Simulation summary

| crystal | system | functional | Wiberg bond index of the Zn–Se bond to the leaving group | IAO charge on the central Zn atom [e] | IAO charge on the leaving Se [e] | WBI of the forming Zn–Br bond |
|---|---|---|---|---|---|---|
| first transition state of Zn-Se bond breaking in the aqueous etching of ZnSe by HBr (modeled with the Zn(OH)(H2O)2-SeH cluster) | 3 further explicit waters, etchant at 1 mol/L, its parts already together, a path on which the metal first binds the new group; at this point: Zn-Br forms | ωB97M-V/SMD//B3LYP-D4 | 0.41 | 1.44 | -0.78 | 0.06 |